Computed values

Formula & Symmetry & Case & Method & Remark & me* [m_e] \\
\hline
Ag2CdSiS2Se2 & C2 & +1.6% uniaxial strain along [010], other dimensions held & DFT (r2SCAN) & - & 0.17 \\
GeSe2 & I-42d, No. 122 & - & rVV10 & doubtful: it relaxed to a cell whose proportions differ from the given one's by over 8% & 0.49 \\
BaPdO3 & P63mc, No. 186 & on the lattice of CaPdO3 & TASK & - & 1.40 \\
LaY2Al3O9 & Cm, No. 8 & - & DFT (PBEsol) & doubtful & 1.10 \\
SnBrI & Pnma & +1.5% biaxial strain in the (001) plane & DFT (LDA) & - & 0.40 \\
HfSnSi2O8 & I-4m2, No. 119 & - & DFT (PBEsol) & - & 0.42 \\
La2Zr2S7 & Fd-3m, No. 227 & - & SG4 & - & 0.32 \\
YAgSe2 & C2/m, No. 12 & +3% biaxial strain in the (100) plane & GLLB-SC & - & 0.23 \\
CS2 & P42/mnm, No. 136 & - & HSE06+D3 & - & 1.53 \\
C2H8MgN2O4S2 & P21/c, No. 14 & at 2 GPa & r2SCAN+D3(BJ) & - & 1.63 \\
RbLi2BrCl2 & Immm & +1.6% uniaxial strain along [010] & DFT (LDA) & - & 0.38 \\
GaSnO3 & P-31m & - & DFT (r2SCAN) & - & 0.25 \\
TlAgMnSnI6 & R3, No. 146 & - & DFT (PBEsol) & - & 1.31 \\
SrGaSiH & P3m1, No. 156 & - & hybrid DFT (HSE06) & - & 0.27 \\
In3ScO6 & R-3 & +3.6% shear strain between [11-20] and [0001] & DFT (r2SCAN) & - & 0.27 \\
Fr3KBr4 & Cmmm & -1.5% uniaxial strain along [010] & DFT (r2SCAN) & - & 0.36 \\
delafossite InAgO2 & R-3m, No. 166 & +1.12% shear strain between [1-100] and [11-20] & SCAN & - & 0.31 \\
MgAg2C2O6 & P-3, No. 147 & - & rev-vdW-DF2 & - & 0.68 \\
PbGe2Br6 & C2/m & - & hybrid DFT (HSE06) & - & 0.41 \\
LaPtSbO6 & P-31m & - & DFT (r2SCAN) & - & 0.65 \\
C4H9PO4S & Pc, No. 7 & +1% uniaxial strain along [001] & HSE06+D3(BJ) & doubtful & 2.95 \\
Cs6BiSbSe6 & R3m, No. 160 & - & DFT (r2SCAN) & - & 0.66 \\
demicheleite-(I) (BiSI) & Pnma, No. 62 & - & DFT (LDA) & - & 0.28 \\
Cs4CdZnSn2 & C2/m & - & DFT (r2SCAN) & - & 0.62 \\
CO2 & Cmce, No. 64 & at 0.5 GPa & rVV10 & - & 0.72 \\
Li8SnSiO8 & Amm2, No. 38 & - & DFT (PBEsol) & - & 0.65 \\
C18H12N4 & P-1 & at 1.5 GPa & HSE06+D3(BJ) & - & 0.90 \\
Ga5Al3PSb7 & Pmm2, No. 25 & - & DFT (r2SCAN) & - & 0.14 \\
MgCdZn4O6 & Cm & - & DFT (r2SCAN) & - & 0.21 \\
C6H6In2F2S4 & P-1, No. 2 & at 1 GPa & rVV10 & - & 0.69 \\
ε-MoO3 & - & +3% shear strain between [100] and [010] & r2SCAN+rVV10 & doubtful: two programs disagree under rev-vdW-DF2 & 1.07 \\
trigonal Se & P3121 & +3% shear strain between [11-20] and [0001] & SCAN+rVV10 & doubtful: it relaxed to a cell whose proportions differ from the given one's by over 8% & 0.21 \\